Simulation summary

compound & space group & system & theory & calculated electronic band gap [eV] \\
\hline
Sr2LaNbO6 & Pmm2, #25 & -3% isotropic strain within the (001) plane & PBE0@PBE & 4.71 \\